Calculations on Ca$_{2}$MnO$_{6}$Ta (space group P$\bar{1}$) with r²SCAN+U yield a Mn quadrupolar coupling magnitude of 31.2 MHz, a highest-frequency Mn NQR line of 9.32 MHz, a main component V$_{zz}$ of the EFG tensor at Ta of -16.1 ×10²¹ V/m², a quadrupole asymmetry parameter for tantalum of 0.47, a Ta quadrupolar coupling magnitude of 1236 MHz and a highest-frequency Ta NQR line of 259 MHz.